DFT results

Ge(GeH3)(OH)2-GeH3 + H3PO4 reaction in water (Ge-Ge cleavage, Ge cluster model), 3 added explicit waters, c(etchant) = 1 mol/L, direct no-adduct path instead of the lowest path located / r²SCAN-D4/SMD//B3LYP-D4 (remark: this method missed its lab check; ωB97M-V's barriers for Ge and SiGe are far above those from measured etch rates) / ΔG‡ at 25 °C (maximum rise in G from the reactants or any prior minimum) 134.2 kJ/mol
aqueous cleavage of the Hf-O bond of Hf(OH)3-OZr(OH)3 (a cluster model of doped or mixed HfO2) by HCl, microsolvated by 3 additional H2O, c(preassociated etchant) = 1 mol/L, entering ligand first adds to the metal center / ωB97M-V/C-PCM//B3LYP-D4 (remark: this method missed its lab check; the metal has fewer neighbors than in many solids, so may react far more easily than its film; the metal may hold too few waters; ωB97M-V's barriers on metals are below measured ones; forms with a further bridge, which can be much lower, were left out) / ΔG‡ at 25 °C (maximum rise in G from the reactants or any prior minimum) 106.5 kJ/mol / lg(k/s⁻¹) per bond from Eyring theory at 25 °C and c(preassociated etchant) = 1 mol/L -5.9